ωB97M-V//ωB97X-D3(BJ) gives gas-phase SiBr homolysis to Si and Br (remark: not checked against measurements) a bond dissociation energy at 0 K of 3.73 eV. PBE0-D3(BJ)//ωB97X-D3(BJ) predicts that NiF₃ → NiF₂ + F (gas phase) (remark: not checked against measurements) has a bond dissociation energy at 0 K of 1.94 eV.